Q: What does HSE06 give for the VPd5 (010) surface (No. 65) (5.7 Å film)?
A: The average DOS within approximately ±0.2 eV of the Fermi level is 0.369 states/eV per atom, the spin polarisation near the Fermi level is 33.36 % and the maximum site-projected spin moment is 1.916 μB.

Q: What does PBEsol give for the Co_Ru defect (site 2 of 2) in NbRu3 (No. 139) (1 in 24)?
A: The substitutional energy is -0.04 eV.

Q: What does GW (G₀W₀@r²SCAN) give for SnSi5N8 (No. 6)?
A: The theoretical maximum gap around the Fermi energy is 5.027 eV and the theoretical electronic gap between occupied and empty levels is 5.027 eV.

Q: What does PBEsol give for the (10-10) facet of Ni2Si (dinickel silicide) (No. 189) (16.6 Å film)?
A: The average DOS within approximately ±0.2 eV of the Fermi level is 0.488 states/eV per atom.

Task: estimate the LDA+U result for Ba2ZrMnO6 (No. 225) (remark: not the ground state; doubtful).
Answer: effective mass of electrons 0.47 m₀

Q: What does HISS give for the Hg_Ga defect in SrPtGa (No. 194) (1 in 8)?
A: The average DOS within approximately ±0.4 eV of the Fermi level is 0.450 states/eV per atom.

Q: What does PBEsol give for the Mo_Ru defect in C54 RuAl2 (1 in 8) (remark: doubtful)?
A: The net spin magnetization integrated over the cell is 0.418 μB and the maximum site-projected spin moment is 0.142 μB.

Task: estimate the PET-MAD-S 1.6 (machine-learned potential) result for FrAuI2Cl (No. 139).
Answer: volume 36.9 Å³/atom

Q: What does LDA give for the Ni4AgAl5 (110) surface (No. 123) (6.1 Å film)?
A: The average DOS within approximately ±0.2 eV of the Fermi level is 0.470 states/eV per atom.

Task: estimate the PBEsol result for the (110) surface of ScZrRuGa (P4mm) (9.2 Å film).
Answer: average DOS within approximately ±0.2 eV of the Fermi level 0.673 states/eV per atom

Task: estimate the HSE06 result for the BaSrCdPBi (100) surface (No. 36) (9.2 Å film).
Answer: surface energy 0.63 J/m²

Q: What does HSE06 give for KInSbH (R3m)?
A: The theoretical maximum gap around the Fermi energy is 1.483 eV and the theoretical electronic gap between occupied and empty levels is 1.483 eV.

Q: What does r²SCAN give for the Mo_Fe defect in MnFe2Co3Ni6 (No. 10) (1 in 4)?
A: The average DOS within approximately ±0.4 eV of the Fermi level is 0.704 states/eV per atom, the spin polarisation near the Fermi level is -36.84 %, the net spin magnetization integrated over the cell is 31.96 μB and the maximum site-projected spin moment is 3.566 μB.

Q: What does r²SCAN give for the neutral V_In defect in RaIn2P2 (No. 194) (30-atom cell, from the pure elements)?
A: The defect formation energy is 3.49 eV.

Q: What does LDA give for a neutral S-on-Te antisite (next to 2 Mo and 1 W) in a sheet of WMoS2Te2 (36-atom cell)?
A: The theoretical maximum gap around the Fermi energy is 1.051 eV and the theoretical electronic gap between occupied and empty levels is 1.051 eV.

Q: What does PBEsol give for Zr4NbPd3 (No. 123)?
A: The B0 is 146 GPa.

Task: estimate the HSE06 result for the Zn_Ag defect (site 2 of 5) in Ag5CuSn2 (No. 42) (1 in 20).
Answer: average DOS within approximately ±0.4 eV of the Fermi level 0.225 states/eV per atom

Task: estimate the r²SCAN+SOC result for the Hf2CN (110) surface (No. 129) (11.4 Å film) (remark: doubtful: it includes the strain energy of another functional's geometry).
Answer: surface energy 1.76 J/m²

Q: What does HSE12s give for RuPd5GeSi2 (No. 38)?
A: The average DOS within approximately ±0.4 eV of the Fermi level is 0.361 states/eV per atom.

Task: estimate the HSE06 result for the double perovskite Ca2CoTeO6 (010) surface (8.4 Å film).
Answer: surface energy 1.49 J/m²

Task: estimate the PBEsol result for the Zr2AlN (11-20) surface (No. 166) (9.6 Å film).
Answer: surface energy 2.01 J/m²

Q: What does BEEF-vdW give for CdHgGeSiP4 (No. 82)?
A: The volume is 22.7 Å³/atom.

Q: What does r²SCAN give for PdBiTe (No. 198)?
A: The average DOS within approximately ±0.4 eV of the Fermi level is 0.419 states/eV per atom.

Task: estimate the PBEsol result for Ru3Co2Rh3 (No. 25).
Answer: ΔEf 0.07 eV/atom

Task: estimate the HSE06 result for the ilmenite nickel titanium trioxide (11-20) surface (No. 148) (7.5 Å film) (remark: not the ground state).
Answer: surface energy 1.41 J/m²

Q: What does PBEsol give for the neutral V_Ni defect in Sc2RuNi (No. 225) (32-atom cell, from the pure elements)?
A: The defect formation energy is 1.50 eV.

Task: estimate the r²SCAN result for the Fe4CoPt3 (100) surface (No. 139) (3.8 Å film).
Answer: work function 4.71 eV

Task: estimate the PBEsol result for the neutral V_La defect in LaRuRhAs2 (No. 119) (25-atom cell, from the pure elements).
Answer: defect formation energy 3.46 eV

Q: What does PBEsol give for Sc3Zr (No. 187)?
A: The average DOS within approximately ±0.2 eV of the Fermi level is 1.845 states/eV per atom and the ⟨vF⟩ is 2.079 10⁵ m/s.

Task: estimate the r²SCAN result for the La4YSe5 (110) surface (No. 139) (11.9 Å film).
Answer: mean NN distance 2.956 Å, geometric slab thickness excluding atomic radii 9.615 Å and minimum nearest-neighbour distance 2.797 Å

Q: What does HSE06 give for the Tl_Cd defect in alpha-cadmium diphosphide (1 in 8)?
A: The theoretical maximum gap around the Fermi energy is 1.299 eV and the theoretical electronic gap between occupied and empty levels is 0.000 eV.
When undoped CdP2 (phase not stated) is measured, the band gap is 2.02 eV.

Task: estimate the r²SCAN result for As substituting for Se (site 1 of 4) in Pb7S3Se4 (Cm) (1 in 12) (remark: doubtful).
Answer: substitutional energy 1.84 eV